HSE06 gives interstitial O near the interface of Si4O5N2 on Si(001) (1.4 Å into the Si from interface 1, bonded to 2 Si at charge 0) (remark: one site in one model; shallow levels aren't counted; the defect moves or rebonds away from this site) a most stable charge state over the full Si bandgap of 0.00 e.